hexagonal MoTiN2 in P-6m2, (11-20) facet, slab thickness = 4.3 Å / DFT (PBE) / work function: 3.87 eV
WRuP2 in Pmn21, (010) surface, 17.4 Å film / DFT (PBEsol) / work function: 4.85 eV
monoclinic CoRuSi2 in P21, (001) facet, slab thickness = 9.1 Å / DFT (PBE) / work function: 4.61 eV
tetragonal Rh2WTi in P4/mmm, (110) facet, slab thickness = 3.9 Å / DFT (PBEsol) / work function: 4.40 eV
CaB6 in Pm-3m, (110) surface, 11.7 Å film / DFT (PBE) / work function: 5.08 eV [lab value: CaB6 (Pm-3m): work function = 2.86 eV (thermionic emitter)]
orthorhombic NiCoFe in Imm2, (010) facet, slab thickness = 3.5 Å / DFT (PBEsol) / work function: 4.79 eV
monoclinic Sn2In2Au in C2/m, (001) facet, slab thickness = 19.1 Å / DFT (PBE) / work function: 3.96 eV
MnP-type PdSi in Pnma, (001) facet, slab thickness = 6.2 Å / DFT (PBE) / work function: 4.55 eV
monoclinic ordered Sc0.5In0.5N in C2/m, (100) facet, slab thickness = 4.8 Å / DFT (PBEsol) / work function: 3.49 eV
rhombohedral ordered In0.5Ga0.5N in R-3m, (010) facet, slab thickness = 7.9 Å / DFT (PBEsol) / work function: 4.45 eV
tetragonal WSi2 in I4/mmm, (110) surface, 11.3 Å film / DFT (PBE) / work function: 4.44 eV [lab value: WSi2 (I4/mmm): work function = 4.62 eV]
tetragonal SnCuAg in I4/mmm, (001) facet, slab thickness = 6.3 Å / r2SCAN meta-GGA (remark: doubtful) / work function: 4.11 eV